Simulation summary

compound & space group & case & method & remark & heat of formation [eV per atom] \\
\hline
ordered W0.5Mo0.5S2 & P-6m2, #187 & - & SevenNet-l3i5 (machine-learned potential) & doubtful: it includes the strain energy of another functional's geometry & -0.85 \\
KRu2S6 & Fd-3m, #227 & - & PW91 & doubtful: it includes the strain energy of another functional's geometry & -0.13 \\
ordered Sn0.5Ge0.5S & R-3m, #166 & - & DFT-PBE & - & -0.30 \\
HfCoPtSi2 & Cmme & - & DFT-PBEsol & - & -0.83 \\
Mg2SnSiN4 & I-4 & - & WC & doubtful: it includes the strain energy of another functional's geometry & -0.84 \\
ordered GaP0.75As0.25 & Amm2, #38 & - & DFT-PBEsol & doubtful: it includes the strain energy of another functional's geometry & -0.37 \\
Al2CuNi & P4/mmm, #123 & - & DFT-PBEsol & - & -0.46 \\
cadmium indium selenide (CdIn2Se4) & I-4m2, #119 & - & DFT-PBE & - & -0.38 \\
Cd3HgS2Se2 & P3m1 & - & DFT-PBE & - & -0.54 \\
Zr5Nb3 & Pm & - & DFT (LDA) & - & 0.16 \\
Sc2TaNbN4 & P-6m2 & P-6m2 order with 20% unlike pairs & DFT-PBE & - & -1.48 \\
O5Pb2Te & C2/c, #15 & - & PW91 & doubtful: it includes the strain energy of another functional's geometry & -1.15 \\
HfO9Pb3Ti2 & P4mm, #99 & - & DFT (LDA) & doubtful: it includes the strain energy of another functional's geometry & -2.68 \\
La2BiAl3O9 & Cmmm & - & LAK & doubtful: it includes the strain energy of another functional's geometry & -3.18 \\
B5GaN4Sb2 & Amm2, #38 & - & PET-MAD-S 1.6 (machine-learned potential) & doubtful: it includes the strain energy of another functional's geometry & 0.20 \\
Al4TaTi & Imma, #74 & - & SevenNet-0 (machine-learned potential) & - & -0.41 \\